DFT results

Crystal  Symmetry  Functional  Result
BaNi2V2O8  R-3  r²SCAN+U  mean vibrational wavenumber of the Ba sublattice 80 1/cm; mean vibrational wavenumber of the Ni sublattice 220 1/cm; mean vibrational wavenumber of the V sublattice 417 1/cm; mean vibrational wavenumber of the O sublattice 438 1/cm
lithium nitridotungstate  P4_2/nmc  r²SCAN  mean vibrational wavenumber of the Li sublattice 431 1/cm; mean vibrational wavenumber of the W sublattice 201 1/cm; mean vibrational wavenumber of the N sublattice 515 1/cm
Er3Al5O12  Ia-3d  r²SCAN  mean vibrational wavenumber of the Er sublattice 141 1/cm; mean vibrational wavenumber of the Al sublattice 460 1/cm; mean vibrational wavenumber of the O sublattice 492 1/cm
VCuAgO4  Pnma  r²SCAN  mean vibrational wavenumber of the Ag sublattice 91 1/cm; mean vibrational wavenumber of the Cu sublattice 186 1/cm; mean vibrational wavenumber of the V sublattice 392 1/cm; mean vibrational wavenumber of the O sublattice 415 1/cm
CsTmCoS3  Cmcm  r²SCAN+rVV10  mean vibrational wavenumber of the Cs sublattice 61 1/cm; mean vibrational wavenumber of the Tm sublattice 105 1/cm; mean vibrational wavenumber of the Co sublattice 177 1/cm; mean vibrational wavenumber of the S sublattice 241 1/cm
Ta2MnSe4  C2/m  r²SCAN  phonon band center 155 1/cm; θ_D (from mean phonon frequency) 297 K; largest gap in the vibrational density of states (VDOS) 0 1/cm; ZPE 28.8 meV atom⁻¹; specific heat c_v at 298 K 0.226 J/g·K
Cd2ZnSe3  Imm2  r²SCAN+rVV10  mean vibrational wavenumber of the Cd sublattice 101 1/cm; mean vibrational wavenumber of the Zn sublattice 142 1/cm; mean vibrational wavenumber of the Se sublattice 153 1/cm
SnRhPr  P-62m  r²SCAN  mean vibrational wavenumber of the Pr sublattice 101 1/cm; mean vibrational wavenumber of the Rh sublattice 111 1/cm; mean vibrational wavenumber of the Sn sublattice 123 1/cm